Calculated properties

crystal & space group & case & functional & remark & result \\
\hline
CrMnCoSi & F-43m & neutral Cr vacancy, 32-atom cell & r2SCAN+rVV10 & doubtful: the run may have ended in a false, metastable or unconverged electronic or spin state & density of electronic states g(E) within roughly 0.4 eV on either side of the Fermi level 0.451 states/eV per atom; spin polarization ratio near the Fermi energy 54.84 %; total spin magnetic moment of the cell 58 μ_B; largest on-site spin moment 3.627 μ_B \\
Cd$_5$Zn$_5$S$_8$Te$_2$ & P1 & antimony-on-cadmium substitution (Sb$_{Cd}$) (site 5 of 5), 1 in 10 & PBEsol & doubtful: it relaxed to a cell whose proportions differ from the given one's by over 8% & total spin magnetic moment of the cell 0.889 μ_B; largest on-site spin moment 0.227 μ_B \\
CsGeBiBr$_6$ & P312 & - & HSE12s & - & theoretical bandgap 3.48 eV \\
SnSi$_6$ (tin silicide) & C2/m & neutral tin vacancy (V$_{Sn}$), 42-atom cell, Sn-rich & PBEsol & doubtful & defect formation enthalpy ΔH$_f$ 2.79 eV \\
Ga4Se3S & Pmc21 & - & rVV10 & - & m$_e$* 0.10 m_0 \\
Ta5Mo4Pt & P4/mmm & - & PET-OMAD-S (machine-learned potential) & - & min. optical phonon freq. at Γ (imag. as negative) 41.63 1/cm \\
CaYSe$_2$ (calcium yttrium selenide) & P4/mmm & sulfur-on-selenium substitution (S$_{Se}$) (next to 4 Ca and 2 Y), 5% S & PBEsol & - & density of electronic states g(E) within roughly 0.4 eV on either side of the Fermi level 0.303 states/eV per atom \\
intermetallic Pd$_2$Pt & P$\bar{1}$ & - & SevenNet-l3i5 (machine-learned potential) & - & mean atomic volume 15.5 A^3/atom \\
CaPtZn2 & R3m & (11-20) surface, 8.7 Å film & r2SCAN & - & mean nearest-neighbour distance 2.641 angstrom; distance between the top and bottom atomic planes of the slab 6.423 angstrom; minimum interatomic distance 2.484 angstrom \\
intermetallic Sc$_4$Ni$_2$ZnGa & R$\bar{3}$m & (10$\bar{1}$0) facet, 3.9 Å film & HSE06 & - & theoretical bandgap 0.00 eV \\
BeZnS$_2$ (beryllium zinc sulfide) & Cm & (010) facet, 7.2 Å film & r2SCAN+D4 & - & surface energy γ 0.69 J/m2 \\
Nb$_3$Mo$_2$CrC$_2$N$_4$ & Cm & - & r2SCAN & - & density of electronic states g(E) within roughly 0.4 eV on either side of the Fermi level 0.344 states/eV per atom \\
intermetallic Pd$_2$In & C2/m & neutral palladium vacancy (V$_{Pd}$) (next to 6 In and 6 Pd), 36-atom cell, Pd-rich & r2SCAN & - & defect formation enthalpy ΔH$_f$ 1.37 eV \\
intermetallic CoPd$_4$Al$_5$ & P4/mmm & (110) facet, 6.3 Å film & HSE06 & - & density of electronic states g(E) within roughly 0.2 eV on either side of the Fermi level 0.300 states/eV per atom; spin polarization ratio near the Fermi energy 0.40 %; largest on-site spin moment 1.639 μ_B \\
thortveitite (Sc$_2$Si$_2$O$_7$) & - & gadolinium-on-scandium substitution (Gd$_{Sc}$), 1 in 8 & HSE06 & doubtful: it includes the strain energy of another functional's geometry & substitution energy 0.18 eV \\
Cu$_9$CoSb$_2$ (copper cobalt antimonide) & P$\bar{3}$m1 & - & PBEsol & - & spin polarization ratio near the Fermi energy -41.00 %; largest on-site spin moment 1.265 μ_B \\
ZrPd$_9$Sb$_2$ (zirconium palladium antimonide) & P4/mmm & neutral oxygen interstitial defect (O$_{i}$), 24-atom cell, from the pure elements & HSE06 & doubtful: it includes the strain energy of another functional's geometry & defect formation enthalpy ΔH$_f$ -0.71 eV \\
Cd2Ge2PSb3 & C2 & - & r2SCAN & - & mean bond length at the Ge site for 4-fold coordination 2.585 angstrom \\
InAl$_2$NP$_2$ & Imm2 & neutral phosphorus vacancy (V$_{P}$), 30-atom cell & HISS & - & theoretical largest spacing between adjacent energy levels near the Fermi level 0.802 eV; theoretical occupied-unoccupied gap 0.711 eV; total spin magnetic moment of the cell 1 μ_B; largest on-site spin moment 0.120 μ_B \\
CsMnVCl$_6$ (cesium manganese vanadium chloride) & P312 & neutral hydrogen interstitial defect (H$_{i}$), 27-atom cell, from the pure elements & PBEsol & - & defect formation enthalpy ΔH$_f$ 0.88 eV \\
CeCoSi$_2$ (cerium cobalt silicide) & Cmcm & gallium-on-silicon substitution (Ga$_{Si}$) (3-fold site), 1 in 16 & HSE06 & - & density of electronic states g(E) within roughly 0.4 eV on either side of the Fermi level 0.556 states/eV per atom \\
AgH$_3$NBr & P2$_1$/m & (010) facet, 11.8 Å film & r2SCAN & - & VBM depth below vacuum 5.38 eV \\
Mg$_3$Hf$_2$TiN$_6$ (magnesium hafnium titanium nitride) & C2/m & (100) facet, 19.8 Å film & HSEsol & - & VBM depth below vacuum 4.47 eV \\
intermetallic Ni$_7$Ru & P$\bar{6}$m2 & - & PBEsol & - & density of electronic states g(E) within roughly 0.4 eV on either side of the Fermi level 1.702 states/eV per atom; spin polarization ratio near the Fermi energy -34.24 %; largest on-site spin moment 0.713 μ_B; alloy formation energy referenced to the P63/mmc phases of ruthenium and nickel 60.80 meV per atom \\
Sc$_3$In$_3$Ga$_2$N$_8$ (scandium indium gallium nitride) & P2/m & silicon-on-gallium substitution (Si$_{Ga}$) (site 2 of 2), 1 in 4 & LDA & doubtful: it includes the strain energy of another functional's geometry & substitution energy -0.12 eV \\
Pd4Ag3Ga & I4/mmm & (100) surface, 4.2 Å film & HSE06 & doubtful: it includes the strain energy of another functional's geometry & surface energy γ 1.02 J/m2 \\
MoSn$_2$O$_6$ (molybdenum tin oxide) & P4$_2$/mnm & (001) facet, 19.4 Å film & HSE06 & doubtful: it includes the strain energy of another functional's geometry & surface energy γ 0.77 J/m2 \\
CsTlTe & P3m1 & Hg substituting for Tl, 1 in 9 & HSE06 & - & substitution energy 0.66 eV \\
RbICl & P$\bar{1}$ & barium-on-rubidium substitution (Ba$_{Rb}$), 1 in 10 & HSE06 & - & substitution energy -2.09 eV \\
RuSbP & Pmn2$_1$ & neutral antimony vacancy (V$_{Sb}$), 24-atom cell, from the pure elements & LDA & doubtful: it includes the strain energy of another functional's geometry & defect formation enthalpy ΔH$_f$ 2.52 eV \\
CdHg$_2$ZnS$_4$ (cadmium mercury zinc sulfide) & R3m & gallium-on-zinc substitution (Ga$_{Zn}$), 1 in 4 & LDA & doubtful: it includes the strain energy of another functional's geometry & substitution energy 0.77 eV \\
VWRu$_2$Ni$_4$Si$_{10}$ & C2 & - & r2SCAN-L & doubtful: it includes the strain energy of another functional's geometry & E$_{form}$ -0.23 eV per atom \\